DFT results

β-Si3N4(0001) with 6.0 NH2 and 6.0 NH per nm², etch step (*N)2(*NH)Si(OH) + H2O(g) → (*N)2Si(OH)2···*NH2 (H2O adding across the Si-N back bond (to *NH)), 1.50 nm² cell
functional: r²SCAN+rVV10
slab valence band maximum (VBM) including surface states, relative to vacuum, before reaction: -4.49 eV
slab conduction band minimum (CBM) including surface states, relative to vacuum, before reaction: -0.58 eV
Δμ⊥ per cell (initial surface → TS, outward positive): -0.10 e Å

clean Si(111)-2×2 with adatoms, band of the Si-H stretch of SiH bonded to four Si (one mode per cell) at the reacting site after the step BH3(g) → BH2* + H* (at an adatom and the nearest rest atom (bare Si and bare Si)), in-plane cell area of 1.5 nm²
functional: PBEsol
remark: not checked against measurements; the product may have lower forms; rough, from few k-points
sum of the two in-plane components of the infrared intensity per cell: 0.0 km/mol

rutile germanium dioxide in P4₂/mnm, #136, germanium vacancy defect, charge -3, spin 1/2, about C1 symmetry, nucleus: O with 2 Ge at 1.91 to 1.92 Å, with the most spin
functional: HSE06
isotropic ¹⁷O HFCC: -51.0 MHz
oxygen-17 anisotropic hyperfine constant b, defined by A∥ = a + 2b: -133 MHz
e²qQ/h for ¹⁷O: -13.5 MHz
EFG asymmetry parameter η: 0.87
spin density integrated over the atom's Voronoi cell: 0.892 electrons
s contribution to the site's PAW-sphere spin magnetisation: 0.013 electrons

perovskite phase of LaAlO₃, film orientation: (001), biaxial strain: -2%, SG: I4/mcm, axes: pseudocubic, a ≤ b
functional: PBEsol on r²SCAN+rVV10 geometries
remark: this method missed its lab check
aa component of the electronic dielectric tensor: 4.75
high-frequency dielectric constant along b: 4.75
high-frequency relative permittivity parallel to the c axis: 4.91

AlMe2Cl adsorbed on chlorinated monoclinic HfO2(-111), with 2.3 terminal Cl and 6.9 bridging Cl per nm², coverage 0.76 per nm², intact
functional: r²SCAN+rVV10
length of the shortest adsorbate-to-surface Al-Cl bond: 2.46 Å
largest change in d(Al–Cl) from the free to the adsorbed molecule: 0.056 Å
largest change in d(Al–C) from the free to the adsorbed molecule: 0.011 Å

Al1 Mg1 Si1 in Pnma, #62, structure optimized with r2SCAN, axes chosen so that c > a > b
functional: HSE06 + Boltzmann transport with a constant mean free path
remark: not checked against measurements
three-axis-averaged transverse orbital Δρ/ρ(0) at Bℓ = 100 T nm (ℓ the mean free path): 2.8 %
three-axis-averaged transverse orbital Δρ/ρ(0) at Bℓ = 1000 T nm (ℓ the mean free path): 58 %
orbital Δρ∥/ρ0 averaged over three axes at Bℓ = 100 T·nm: 1.5 %
orbital Δρ∥/ρ0 averaged over three axes at Bℓ = 1000 T·nm: 28 %

solid C12H27B (SMILES CC(C)(C)B(C(C)(C)C)C(C)(C)C), molecular crystal, space group P63
functional: rev-vdW-DF2
mean B-C bond length: 1.628 Å
intermolecular d_min(H···H): 2.32 Å
intermolecular d_min(C···H): 2.96 Å
intermolecular d_min(C···C): 3.64 Å

amorphous oxide of In and Zn in the atomic ratio 1:1, O vacancy (charge +1; the missing O was bonded to 3 In and 1 Zn; nearest metals Zn at 1.8 Å, In at 2.1 Å, In at 2.1 Å, In at 2.9 Å and In at 3.1 Å)
functional: r2SCAN
remark: not checked against measurements; a learned potential made the glass; it may ionize in a larger cell; this form is never the stable one in HSE06
rms width of the whole ESR spectrum from In, Ga and H hyperfine coupling: 152.9 mT
second-moment width √M2 of the full In, Ga and H ESR hyperfine envelope omitting the nucleus with the largest share of M2: 13.5 mT
spin participation ratio (as a fraction of a cell of about 160 atoms): 0.084

zinc-blende gallium arsenide, interstitial hydrogen, -1 charge state, excluding phonon scattering by free carriers
functional: PBEsol (partly with r²SCAN force constants) + T-matrix and Boltzmann transport
remark: the same calculation in r2SCAN missed its lab check on dopants that give free carriers; the defect's scattering is probably a little low; from a small supercell, whose images affect the defect strongly
defect concentration for a 10% reduction in lattice thermal conductivity at room temperature: 6.5e+18 per cm³
defect concentration for a 50% reduction in lattice thermal conductivity at room temperature: 1.4e+20 per cm³

Ru(0001) with 6.0 Cl/nm² on the terrace, etch step *RuCl2 + *Cl → RuCl3(g) (the Ru is an adatom, and takes Cl from the terrace), surface area of 1.01 nm² per cell
functional: RPBE//r²SCAN+rVV10
remark: not checked against measurements
activation energy Ea: 0.14 eV

wurtzite aluminum nitride in P6₃mc, #186, interstitial hydrogen, spin magnetic moments of 0 and 1 μB in charge states +1 and 0, respectively, metastable in charge state 0
functional: r²SCAN + one-dimensional multiphonon theory with HSE06 coupling
remark: one charge is never the lowest (negative U); from an extrapolated curve; near or past the s-wave limit, so it only shows fast capture; such values missed their lab check badly, and real capture can be far faster
direct MPE electron capture cross section at room temperature (initial charge +1): 8.7e-15 cm²

the gas-phase reaction SiH3Cl + HF → SiH2FCl + H2
functional: ωB97M-V//PBE0-D3(BJ)
remark: not checked against measurements; the barrier from the reactants' complex may be much higher
enthalpy of activation, ΔH‡, at T = 298 K for a single step, with separated reactants as the zero of enthalpy: 113.0 kJ mol⁻¹
GTS − ΣG(separated reactants) at 298 K and 1 bar, one step: 152 kJ mol⁻¹
GTS − ΣG(separated reactants) at 500 K and 1 bar, one step: 179 kJ mol⁻¹
GTS − ΣG(separated reactants) at 700 K and 1 bar, one step: 206 kJ mol⁻¹